Simulation summary

## the reaction Ru(CH2CHCH2)2(cod)(g) + 39 O3(g) → Ru(s) + 14 CO2(g) + 39 O2(g) + 11 H2O(g), cod: 1,5-cyclooctadiene
CCSD(T) with measured sublimation enthalpies results
reaction enthalpy at 298 K: -145.23 eV

## Mo(CO)₆/H₂O₂ process for Mo, Mo(CO)₆(g) + 3 H₂O₂(g) → Mo(s) + 3 CO₂(g) + 3 CO(g) + 3 H₂O(g)
ωB97M(2) with measured sublimation enthalpies results
remark: the same calculation in ωB97M-V missed its lab check
reaction enthalpy at 298 K: -9.11 eV